DFT results

formula  theory  remark  Ea for exchange with a surface atom [eV]
lone Cu adatom on two epitaxial Ni monolayers strained to the in-plane lattice of the underlying Ru(0001)  DFT (PBEsol)  not checked against measurements; the search for paths was incomplete; the adatom is metastable, as it's lower once it enters or rearranges the surface; a saddle lies slightly off the traced path; it's partly embedded in the top layer; the added element's arrangement is assumed  0.161